Sc4AgAl3 in Pmmm, point defect V(Al)^0 (site 1 of 2), 32-atom cell, chemical potentials of the pure elements | r²SCAN | defect formation energy 1.65 eV
Mn4CoTe6 in R-3 | GGA-PBEsol | Poisson's ratio (Hill average) 0.223 | longitudinal speed of sound in a polycrystal 3.562 km/s | transverse speed of sound in a polycrystal 2.127 km/s | elastic Debye temperature 257.1 K
La3Y5S8 in R-3m, point defect V(Y)^0 (site 2 of 3), 32 atoms/cell | r²SCAN+SOC | density of states within about 0.4 eV of the Fermi level 0.417 states/eV per atom
Ti3TaNb2Ru6 in P-3m1 | r²SCAN | lattice constant a 4.402 Å | lattice constant c 10.80 Å | density 10.23 g/cm³ | mean distance to the nearest neighbour 2.688 Å | shortest distance between two atoms 2.681 Å